Calculated properties

- zinc-blende GaP (space group F-43m), Si on Ga's site next to Zn on Ga's site, charge 0, Cs symmetry, atom: the defect's Si, with 4 P as neighbours: DFT-r2SCAN on-site force constant (stiffest axis, with all other atoms held) 14.8 eV/Å², on-site force constant (middle axis, with all other atoms held) 13.8 eV/Å², on-site force constant (softest axis, with all other atoms held) 13.6 eV/Å²
- zinc-blende SiGe (space group F-43m), carbon–vacancy complex (C<sub>Si</sub>–V<sub>Si</sub>), an ordered alloy, charge +1, Cs symmetry, atom: the defect's C, with 4 Ge as neighbours: DFT-r2SCAN (remark: the cell may be too small; may depend on the cell's size and k-points) on-site force constant (stiffest axis, with all other atoms held) 12.3 eV/Å², on-site force constant (middle axis, with all other atoms held) 11.5 eV/Å², on-site force constant (softest axis, with all other atoms held) 9.71 eV/Å²